r2SCAN+rVV10 gives monoclinic Br3 La6 Ni1 Os2 (space group C2/m) a heat of formation of -0.98 eV per atom.
r2SCAN+rVV10 gives monoclinic Br3 Ge1 La6 Si2 (space group C2/m) a heat of formation of -1.37 eV per atom.
r2SCAN+rVV10 gives orthorhombic Br3 Cl1 Rb2 Sn1 (space group Immm) a heat of formation of -1.55 eV per atom.
r2SCAN meta-GGA predicts that orthorhombic Pd3 Sn1 Sr3 (space group Cmcm) has a heat of formation of -0.69 eV per atom.
r2SCAN meta-GGA gives orthorhombic Ga1 Mg6 Rh5 (space group Immm) a heat of formation of -0.49 eV per atom.
r2SCAN meta-GGA gives Zr6PtSn2 (space group P-62m) a heat of formation of -0.66 eV per atom.
r2SCAN meta-GGA gives Ce2US5 (space group Pnma) a heat of formation of -2.24 eV per atom.
r2SCAN meta-GGA predicts that orthorhombic Al1 Ca1 Mg1 (space group Imma) has a heat of formation of -0.21 eV per atom.
r2SCAN meta-GGA predicts that rhombohedral O6 Os1 Pb1 Tl2 (space group R-3) has a heat of formation of -1.01 eV per atom.
r2SCAN meta-GGA predicts that trigonal As2 Cu2 Li1 Y1 (space group P-3m1) has a heat of formation of -0.82 eV per atom.
r2SCAN meta-GGA gives Yb3TaO6 (space group C2/m) a heat of formation of -3.38 eV per atom.
r2SCAN+rVV10 predicts that monoclinic Ca2 La1 Se4 Y1 (space group P2/m) has a heat of formation of -2.20 eV per atom.